* CuInP₂S₆-type monolayer CuInP₂S₆, Pup state at a biaxial strain of -2%, relaxed from a polar geometry: LDA (remark: not checked against measurements) valence-band maximum (VBM) vs. vacuum above the slab -5.806 eV, CB edge position vs. top vacuum level -3.997 eV
* 3L MoSe₂/WSe₂/MoSe₂ (AbA BcB AbA, bottom → top), sites labeled bottom to top, uppercase for anions and lowercase for cations, strained to the same lattice parameter: rev-vdW-DF2 (remark: not checked against measurements) valence-band maximum (VBM) vs. vacuum above the slab -5.165 eV, CB edge position vs. top vacuum level -4.135 eV
* antiparallel bilayer of GaS in AbbA CbbC stacking, stacking written from the bottom layer up, anion sites capitalized: rev-vdW-DF2 with spin-orbit coupling (remark: not checked against measurements) valence band maximum with respect to the top-side vacuum level, at 0.17 of the Γ→K distance -6.128 eV, layer-projected weight of the valence band maximum (VBM) on layer 1 from the bottom 50 %, layer-projected weight of the valence band maximum (VBM) on layer 2 from the bottom 50 %, conduction band minimum at Γ relative to the top vacuum level -4.102 eV, layer-resolved CBM weight (layer 1, numbered bottom to top) 50 %, layer-resolved CBM weight (layer 2, numbered bottom to top) 50 %
* 4-layer stack of H-MoTe2 in AbA BcB AbA BcB stacking, stacking written from the bottom layer up, anion sites capitalized: optB86b-vdW (remark: not checked against measurements) valence-band maximum (VBM) vs. vacuum above the slab -4.992 eV, CB edge position vs. top vacuum level -4.123 eV
* a 4-layer stack of WSe2 in AbA BcB AbA BaB stacking, sites lettered from the bottom, anions in capitals: LDA (remark: not checked against measurements) valence-band maximum (VBM) vs. vacuum above the slab -5.053 eV, CB edge position vs. top vacuum level -4.052 eV
* bilayer of α-In2Se3-type Ga2S3 (fourfold side up) on α-In2Se3-type Ga2S3 (fourfold side down) in AbBcA BcAaB stacking, stacking written from the bottom layer up, anion sites capitalized: rev-vdW-DF2 with spin-orbit coupling (remark: not checked against measurements) valence band maximum at 0.33 of the way from Γ to M relative to the upper vacuum level -5.523 eV, layer-projected weight of the valence band maximum (VBM) on layer 1 from the bottom 50 %, layer-projected weight of the valence band maximum (VBM) on layer 2 from the bottom 50 %, conduction band minimum at Γ relative to the top vacuum level -3.987 eV, layer-resolved CBM weight (layer 1, numbered bottom to top) 50 %, layer-resolved CBM weight (layer 2, numbered bottom to top) 50 %
* polar AbA BcB configuration of parallel bilayer WS₂, biaxial strain ε = +4%, site order: bottom to top, uppercase = anion: optB86b-vdW (remark: not checked against measurements) valence-band maximum (VBM) vs. vacuum above the slab -5.338 eV, CB edge position vs. top vacuum level -4.740 eV
* van der Waals homobilayer of SnSe₂ (twist angle θ = 0°, AbC BcA stacking), stacking written from the bottom layer up, anion sites capitalized: rev-vdW-DF2 (remark: not checked against measurements) valence-band maximum (VBM) vs. vacuum above the slab -6.116 eV, CB edge position vs. top vacuum level -5.718 eV
* single BN sheet on a polar monolayer Ga₂Se₃ substrate of the α-In₂Se₃ structure type, √7×√7 on √3×√3 cells, rotated by 11°, the polar layer strained to fit, the polar layer's dipole towards BN, which lies on its fourfold side: r²SCAN+rVV10 (remark: not checked against measurements) valence band maximum relative to the vacuum above (at 0.50 of the way from Γ to K in the supercell's folded zone) -5.076 eV, layer-projected weight of the valence band maximum (VBM) on layer 1 from the bottom 100 %, layer-projected weight of the valence band maximum (VBM) on layer 2 from the bottom 0.00 %, EC(supercell Γ) − E_vac(top) -3.703 eV, layer-resolved CBM weight (layer 1, numbered bottom to top) 99 %, layer-resolved CBM weight (layer 2, numbered bottom to top) 1 %
* monolayer NbOBr₂ in the NbOI₂ structure, with +1% biaxial strain applied, after relaxing an initially polar structure: HSE06 on r²SCAN+rVV10 geometries (remark: not checked against measurements) valence band maximum relative to the vacuum above (at X) -6.379 eV, CB edge position (Y point) vs. top vacuum level -4.507 eV
* 2L PtSe₂ with antiparallel AbC-AcB stacking order, biaxial strain ε = +4%, site order: bottom to top, uppercase = anion: rev-vdW-DF2 with spin-orbit coupling (remark: not checked against measurements) valence band maximum with respect to the top-side vacuum level, at 0.21 of the Γ→K distance -5.179 eV, layer-projected weight of the valence band maximum (VBM) on layer 1 from the bottom 52 %, layer-projected weight of the valence band maximum (VBM) on layer 2 from the bottom 48 %, CBM energy vs. the upper vacuum level (at 0.50 of Γ→M) -4.897 eV, layer-resolved CBM weight (layer 1, numbered bottom to top) 45 %, layer-resolved CBM weight (layer 2, numbered bottom to top) 55 %
* a 4-layer stack of MoS2 in AbA BcB AbA BcB stacking, sites lettered from the bottom, anions in capitals: rev-vdW-DF2 (remark: not checked against measurements) valence-band maximum (VBM) vs. vacuum above the slab -5.575 eV, CB edge position vs. top vacuum level -4.584 eV
* a 4-layer stack of MoSe2 in AbA BcB CbC BcB stacking, sites lettered from the bottom, anions in capitals: rev-vdW-DF2 (remark: not checked against measurements) valence-band maximum (VBM) vs. vacuum above the slab -5.252 eV, CB edge position vs. top vacuum level -4.318 eV
* SnSe₂ (top)/ZrSe₂ (bottom) bilayer with antiparallel alignment and AbC BaC stacking, sites labeled bottom to top, uppercase for anions and lowercase for cations, strained to the same lattice parameter: HSE06 on r²SCAN+rVV10 geometries (remark: not checked against measurements) Γ-point valence band edge referenced to the upper vacuum level -6.266 eV, layer-projected weight of the valence band maximum (VBM) on layer 1 from the bottom 99 %, layer-projected weight of the valence band maximum (VBM) on layer 2 from the bottom 1 %, M-valley conduction band edge Ec relative to the vacuum level on the upper side -5.150 eV, layer-resolved CBM weight (layer 1, numbered bottom to top) 52 %, layer-resolved CBM weight (layer 2, numbered bottom to top) 48 %
* vertical heterostructure of bottom MoS₂ (AbA), middle WS₂ (BcB) and top MoS₂ (CbC) monolayers, sites labeled bottom to top, uppercase for anions and lowercase for cations, strained to the same lattice parameter: HSE06 on r²SCAN+rVV10 geometries (remark: not checked against measurements) Γ-point valence band edge referenced to the upper vacuum level -5.708 eV, layer-projected weight of the valence band maximum (VBM) on layer 1 from the bottom 16 %, layer-projected weight of the valence band maximum (VBM) on layer 2 from the bottom 67 %, layer-projected weight of the valence band maximum (VBM) on layer 3 from the bottom 17 %, CB edge position (K point) vs. top vacuum level -4.270 eV, layer-resolved CBM weight (layer 1, numbered bottom to top) 100 %
* monolayer GaSe on a polar monolayer of α-In2Se3-type Ga2Se3, 1×1 on 1×1 cells, the polar layer strained to fit, the polar layer's dipole towards GaSe, which lies on its fourfold side: rev-vdW-DF2 (remark: not checked against measurements) valence-band maximum (VBM) vs. vacuum above the slab -5.025 eV, CB edge position vs. top vacuum level -4.303 eV